{"formula": "La3YSc4Sb4", "sg": "I4mm", "case": "+1.8% shear strain between [001] and [100]", "xc": "r²SCAN", "remark": "without LO-TO splitting", "highest Γ-point phonon frequency [1/cm]": 238}
{"formula": "K2 N2 Si1", "sg": "I4/mmm, #139", "xc": "PBEsol", "Γ-point frequency of the computational cell's topmost phonon branch [1/cm]": 1225}
{"formula": "La1 Pt1 Zn1", "sg": "P63/mmc, #194", "xc": "r²SCAN", "V/N [Å3/atom]": 22}
{"formula": "N1 Ta2 Ti1", "sg": "P4/nmm, #129", "xc": "WC", "remark": "doubtful: it includes the strain energy of another functional's geometry", "enthalpy of formation [eV/atom]": -1.0}
{"formula": "C4 Ge3 Ti1", "sg": "R3m, #160", "xc": "r²SCAN", "V/N [Å3/atom]": 12}
{"formula": "τ-MnAl", "case": "ε_biax = -0.8% in the (110) plane", "xc": "HSE06", "remark": "doubtful; without LO-TO splitting", "highest Γ-point phonon frequency [1/cm]": 271}
{"formula": "As1 Ba4 I1 Te2", "sg": "I4/mmm, #139", "case": "at the lattice parameters of Ba4SbTe2I", "xc": "r²SCAN", "computed energy band gap [eV]": 1.1}
{"formula": "N1 Ti1 W1", "sg": "Imma, #74", "xc": "HSE06", "V/N [Å3/atom]": 12}
{"formula": "Au1 Ti2", "sg": "I4/mmm, #139", "xc": "EAM (force field)", "remark": "doubtful: it relaxed to a cell whose proportions differ from the given one's by over 8%", "elastic modulus C44 [GPa]": 43.22, "ν (Hill average)": 0.387, "polycrystalline longitudinal sound velocity [km s⁻¹]": 4.022, "polycrystalline shear wave velocity [km s⁻¹]": 1.730, "θ_D from the mean sound velocity [K]": 222.0}
{"formula": "Al4SiGe3P4", "sg": "Cm", "case": "+1% biaxial strain in the (001) plane", "xc": "r²SCAN", "lowest ω_opt(Γ) (< 0 if imaginary) [1/cm]": 74.81}
{"formula": "Cd1 Mg2 Se5 Zn2", "sg": "R3m, #160", "xc": "HSE06", "V/N [Å3/atom]": 26}
{"formula": "zinc-blende GaN", "sg": "F-43m", "xc": "r²SCAN", "lattice thermal conductivity at 300 K, averaged over x, y and z [W/mK]": 223.8, "mean phonon thermal conductivity κ_ph at 300 K, excluding phonon-isotope scattering [W/mK]": 323.4, "measured": "GaN (hexagonal, P63mc): thermal conductivity 210 W/(m K)"}